Calculated properties

Task: estimate the r²SCAN result for Zr2VFe3 [R-3m].
Answer: site-projected magnetic moment of Zr -0.41 μB, site-projected magnetic moment of V -1.37 μB and site-projected magnetic moment of Fe 2.44 μB

Measurements on Gd (P63/mmc) find an ordered moment of 6.44 μB (single crystal, for Gd, local 4f moment by spin density integration, below saturation at unstated measurement temperature, excludes conduction electron polarization, polarized neutron diffraction).
Q: What does r²SCAN give for hcp Gd [P63/mmc, no. 194]?
A: The site-projected magnetic moment of Gd is 7.59 μB.

Task: estimate the r²SCAN+rVV10 result for Tl2UZr2Se6 [C2/m].
Answer: site-projected magnetic moment of U 2.41 μB and site-projected magnetic moment of Zr 0.26 μB

Q: What does r²SCAN give for Li2CdUS4 [P2/m, no. 10]?
A: The site-projected magnetic moment of U is 1.90 μB.

Task: estimate the r²SCAN+U+rVV10 result for Rb2CuBrCl3 [Aea2, no. 41].
Answer: site-projected magnetic moment of Cu 0.57 μB and site-projected magnetic moment of Br 0.10 μB

Task: estimate the r²SCAN+rVV10 result for Na4MnPu3Se8 [R-3m, no. 166].
Answer: site-projected magnetic moment of Mn 4.48 μB and site-projected magnetic moment of Pu 4.62 μB

Q: What does r²SCAN+rVV10 give for K4YU3S8 [R-3m]?
A: The site-projected magnetic moment of Y is 0.04 μB and the site-projected magnetic moment of U is 2.54 μB.

Q: What does r²SCAN give for Fe6RhPt [P4/mmm]?
A: The site-projected magnetic moment of Rh is 1.01 μB and the site-projected magnetic moment of Pt is 0.55 μB.

Task: estimate the r²SCAN+U result for GdNi2O4 [Fd-3m].
Answer: site-projected magnetic moment of Gd 6.80 μB, site-projected magnetic moment of Ni 1.49 μB and site-projected magnetic moment of O -0.05 μB

Q: What does r²SCAN+U give for CaFePuO6 [P-31c, no. 163]?
A: The site-projected magnetic moment of Fe is 3.96 μB and the site-projected magnetic moment of Pu is 1.29 μB.

Task: estimate the r²SCAN+U result for KCu2UBr8 [P-1, no. 2].
Answer: site-projected magnetic moment of Cu -0.28 μB and site-projected magnetic moment of U 1.94 μB

Task: estimate the r²SCAN+rVV10 result for Rb2MnU2S6 [C2/m, no. 12].
Answer: site-projected magnetic moment of Mn 4.39 μB and site-projected magnetic moment of U 1.96 μB